- elementary step Ru(cyclo[CCH2CH2CHCHCH2CH2CH])(ads) → Ru(ads) + cyclo[CCH2CH2CHCHCH2CH2CH](ads) on the Ru(0001) surface: harmonic transition-state theory on r2SCAN+rVV10//rev-vdW-DF2 (remark: the same calculation in rev-vdW-DF2 missed its lab check on barriers; only an estimate, as no saddle converged) log10 of the forward rate constant in s⁻¹ (200 °C) 2.8, log10 of the forward rate constant in s⁻¹ (300 °C) 4.6, log10 of the forward rate constant in s⁻¹ (400 °C) 5.8, log10 of the backward rate constant in s⁻¹ (300 °C, per site at unit coverages) 2.7
- reaction Rh(acac)3* → Rh(CH3C(O)CHC(CH2)O)(acac)2* + H* on Rh(111) precovered with 5.1 O per nm², 1.57 nm² cell, acac: acetylacetonate: harmonic transition-state theory on rev-vdW-DF2 (remark: this method missed its lab check on clean surfaces' barriers; may be too fast, as any rise to the separated fragments isn't counted) log10 of the forward rate constant in s⁻¹ (200 °C) 10.3, log10 of the forward rate constant in s⁻¹ (300 °C) 10.8, log10 of the forward rate constant in s⁻¹ (400 °C) 11.1
- reaction MoCp(CO)2(NO)* + O* → Mo(cyclo[CCHCHCHCH])(CO)2(NO)* + OH* on Mo(111): harmonic transition-state theory on rev-vdW-DF2 (remark: this method missed its lab check on barriers; further bonds break past the saddle) log10 of the forward rate constant in s⁻¹ (200 °C, per site at unit coverages) 1.4, log10 of the forward rate constant in s⁻¹ (300 °C, per site at unit coverages) 3.4, log10 of the forward rate constant in s⁻¹ (400 °C, per site at unit coverages) 4.8, log10 of the backward rate constant in s⁻¹ (300 °C, per site at unit coverages) 12.4
- H loss from CH2OH* to give HCHO* and H* on the Si-terminated (10-11) facet of hexagonal-phase MoSi2: harmonic transition-state theory on RPBE//rev-vdW-DF2 (remark: the surface itself rearranges) log10 of the forward rate constant in s⁻¹ (200 °C) 8.2, log10 of the forward rate constant in s⁻¹ (300 °C) 9.0, log10 of the forward rate constant in s⁻¹ (400 °C) 9.7
- the reaction SiHOC(CH3)(CHC(CH3)(O))* → SiOC(CH3)(CHC(CH3)(O))* + H* on Ir(111): harmonic transition-state theory on r2SCAN+rVV10//rev-vdW-DF2 (remark: the same calculation in rev-vdW-DF2 missed its lab check on barriers) log10 of the forward rate constant in s⁻¹ (200 °C) 10.2, log10 of the forward rate constant in s⁻¹ (300 °C) 10.7, log10 of the forward rate constant in s⁻¹ (400 °C) 11.1, log10 of the backward rate constant in s⁻¹ (300 °C, per site at unit coverages) 9.6
- the reaction SiFCH3* → SiCH3* + F* on Ni-terminated δ-Ni2Si(100) (axes b < a < c): harmonic transition-state theory on rev-vdW-DF2 (remark: this method missed its lab check on barriers) log10 of the forward rate constant in s⁻¹ (200 °C) 4.6, log10 of the forward rate constant in s⁻¹ (300 °C) 6.1, log10 of the forward rate constant in s⁻¹ (400 °C) 7.2, log10 of the backward rate constant in s⁻¹ (300 °C, per site at unit coverages) 8.5
- reaction Al(CH3CH(CH2)CH3)2(Me-amd)* → Al(CH3CH(CH2)CH3)(Me-amd)* + CH3CH(CH2)CH3* on Al-terminated RuAl(100), Me-amd: N,N'-dimethylacetamidinate: harmonic transition-state theory on rev-vdW-DF2 (remark: this method missed its lab check on barriers) log10 of the forward rate constant in s⁻¹ (200 °C) 7.7, log10 of the forward rate constant in s⁻¹ (300 °C) 8.8, log10 of the forward rate constant in s⁻¹ (400 °C) 9.5, log10 of the backward rate constant in s⁻¹ (300 °C, per site at unit coverages) 5.9, log10 of the reaction probability per collision from the gas (300 °C) 0.0
- the reaction Ti(NH3)F4* → Ti(NH3)F3* + F* on N/Ti-terminated TiN(100): harmonic transition-state theory on optB88-vdW//rev-vdW-DF2 (remark: the same calculation in rev-vdW-DF2 missed its lab check on barriers) log10 of the forward rate constant in s⁻¹ (200 °C) -3.8, log10 of the forward rate constant in s⁻¹ (300 °C) -1.1, log10 of the forward rate constant in s⁻¹ (400 °C) 0.7
- reaction Ti(N(CH3)2)2(Cp)* → Ti(N(CH3)2)(Cp)* + N(CH3)2* on Si-terminated C54-TiSi2(111): harmonic transition-state theory on RPBE//rev-vdW-DF2 log10 of the forward rate constant in s⁻¹ (200 °C) 12.5, log10 of the forward rate constant in s⁻¹ (300 °C) 12.7, log10 of the forward rate constant in s⁻¹ (400 °C) 12.8, log10 of the backward rate constant in s⁻¹ (300 °C, per site at unit coverages) 5.7